DFT results

At the PBE0-D3(BJ)//ωB97X-D3(BJ) level, the prereaction complex for gas-phase formation of Co(C2H5)Cl2I from CoCl2 and CH3CH2I by oxidative addition (OA) (S = 3/2) (remark: not checked against measurements) shows a H(298 K) − ΣH(free reactants, 298 K) of -69.6 kJ/mol.

According to r2SCAN-D4//ωB97X-D3(BJ), the product complex of the gas-phase protolysis TaCp(CO)4 + HBr → TaBr(CO)4 + CpH (singlet) (remark: not checked against measurements) has a H(298 K) − ΣH(free reactants, 298 K) of 61.4 kJ/mol.

At the PW6B95-D3(BJ)//ωB97X-D3(BJ) level, the product complex for the gas-phase ligand-exchange reaction HfH2(CH3O)2 + SiH4 → HfH3(CH3O) + SiH3OCH3 (2S+1 = 1) (remark: not checked against measurements) shows a H(298 K) − ΣH(free reactants, 298 K) of 38.0 kJ/mol.

At the ωB97M-V//ωB97X-D3(BJ) level, the product complex of the gas-phase ligand exchange Ti(CH3CH(CH3)O)4 + SiH2Cl2 → Ti(CH3CH(CH3)O)3Cl + SiH2ClOCH(CH3)2 (2S+1 = 1) (remark: not checked against measurements) shows a H(298 K) − ΣH(free reactants, 298 K) of -92.7 kJ/mol.

According to r2SCAN-D4//ωB97X-D3(BJ), the reactant-side complex (gas-phase protolysis, Mo(NH2)2Cl3 + NH3 → Mo(NH2)3Cl2 + HCl) (doublet spin state) (remark: not checked against measurements) has a H(298 K) − ΣH(free reactants, 298 K) of -81.4 kJ/mol.

According to r2SCAN-D4//ωB97X-D3(BJ), the reactant complex of the gas-phase abstraction Ti(N(CH3)2)2Cl2 + H → Ti(N(CH3)2)2Cl + HCl (doublet spin state) (remark: not checked against measurements) has a H(298 K) − ΣH(free reactants, 298 K) of -35.9 kJ/mol.

According to r2SCAN-D4//ωB97X-D3(BJ), the reactant-side complex (gas-phase protolysis, MoF5 + N2H4 → Mo(NH2NH)F4 + HF) (doublet spin state) (remark: not checked against measurements) has a H(298 K) − ΣH(free reactants, 298 K) of -144.2 kJ/mol.

According to r2SCAN-D4//ωB97X-D3(BJ), the product complex of the gas-phase ligand exchange Al(CH3CH(CH3)O)(CH3)2 + In(CH3)3 → Al(CH3)3 + In(CH3CH(CH3)O)(CH3)2 (2S+1 = 1) (remark: not checked against measurements) has a H(298 K) − ΣH(free reactants, 298 K) of -109.8 kJ/mol.

According to ωB97M-V//ωB97X-D3(BJ), the reactant complex (RC) of the silylation ScCl3(g) + Si2Cl6(g) → Sc(SiCl3)Cl2(g) + SiCl4(g) (2S+1 = 1) (remark: not checked against measurements) has a H(298 K) − ΣH(free reactants, 298 K) of -57.4 kJ/mol.

At the r2SCAN-D4//ωB97X-D3(BJ) level, the product complex of the gas-phase ligand exchange WHF5 + AlH3 → WH2F4 + AlH2F (singlet) (remark: not checked against measurements) shows a H(298 K) − ΣH(free reactants, 298 K) of -232.5 kJ/mol.

According to ωB97M-V//ωB97X-D3(BJ), the product complex for the gas-phase ligand-exchange reaction TiBr4 + Ga(CH3)3 → Ti(CH3)Br3 + Ga(CH3)2Br (2S+1 = 1) (remark: not checked against measurements) has a H(298 K) − ΣH(free reactants, 298 K) of -56.5 kJ/mol.

According to ωB97M-V//ωB97X-D3(BJ), the reactant complex of the gas-phase abstraction Rh(EtCp)(chd) + F → Rh(cyclo[CH2CHCHCHCHCH])(EtCp) + HF (doublet; chd: 1,3-cyclohexadiene) (remark: not checked against measurements) has a H(298 K) − ΣH(free reactants, 298 K) of -246.0 kJ/mol.

At the PW6B95-D3(BJ)//ωB97X-D3(BJ) level, the reactant complex of the gas-phase oxidative addition Cu(hfac) + N2H4 → Cu(hfac)(NH2)2 (singlet; hfac: hexafluoroacetylacetonate) (remark: not checked against measurements) shows a H(298 K) − ΣH(free reactants, 298 K) of -132.6 kJ/mol.

According to PW6B95-D3(BJ)//ωB97X-D3(BJ), the product complex of the gas-phase abstraction Ru(C2H5)Cp(CO)2 + F → Ru(CH3CH)Cp(CO)2 + HF (doublet spin state) (remark: not checked against measurements) has a H(298 K) − ΣH(free reactants, 298 K) of -197.7 kJ/mol.

At the PBE0-D3(BJ)//ωB97X-D3(BJ) level, the pre-reaction complex of the gas-phase ligand exchange HfH2F2 + BH3 → HfH3F + BH2F (2S+1 = 1) (remark: not checked against measurements) shows a H(298 K) − ΣH(free reactants, 298 K) of -233.2 kJ/mol.

According to PBE0-D3(BJ)//ωB97X-D3(BJ), the prereaction complex for gas-phase formation of RhH(SiCl3)Cl(CO)2 from RhCl(CO)2 and SiHCl3 by oxidative addition (OA) (2S+1 = 1) (remark: not checked against measurements) has a H(298 K) − ΣH(free reactants, 298 K) of -59.2 kJ/mol.